{"compound": "Nb3CoRu2Si3", "space_group": "Amm2", "method": "rSCAN", "remark": "doubtful: it includes the strain energy of another functional's geometry", "enthalpy of mixing ΔH_mix from the P6̄2m end members NbRuSi and NbCoSi [meV/atom]": 4.427}